{"formula": "MnAuNbS4", "sg": "P2/m", "xc": "r²SCAN+rVV10", "highest magnetic moment on any atom [Bohr magnetons]": 3.94, "saturation magnetisation μ_0M_s [T]": 0.37, "unsigned degree of spin polarisation at E_F [%]": 83, "energetic preference for ferromagnetism over the lowest-lying alternative ordering [meV per magnetic atom]": 7}
{"formula": "scandium tungsten oxide Sc3WO6", "sg": "No. 73", "xc": "r²SCAN+U", "highest magnetic moment on any atom [Bohr magnetons]": 1.47, "saturation magnetisation μ_0M_s [T]": 0.00, "energetic preference for ferromagnetism over the lowest-lying alternative ordering [meV per magnetic atom]": -9.7}
{"formula": "CuPt2ScO6", "sg": "P-1", "xc": "r2SCAN meta-GGA", "highest magnetic moment on any atom [Bohr magnetons]": 0.56, "saturation magnetisation μ_0M_s [T]": 0.01, "unsigned degree of spin polarisation at E_F [%]": 2, "energetic preference for ferromagnetism over the lowest-lying alternative ordering [meV per magnetic atom]": -8}
{"formula": "lanthanum ytterbium telluride La2Yb2Te5", "sg": "No. 11", "xc": "r²SCAN+rVV10", "remark": "the magnetic order is undecided", "highest magnetic moment on any atom [Bohr magnetons]": 0.10, "saturation magnetisation μ_0M_s [T]": 0.00, "unsigned degree of spin polarisation at E_F [%]": 42, "energetic preference for ferromagnetism over the lowest-lying alternative ordering [meV per magnetic atom]": 2}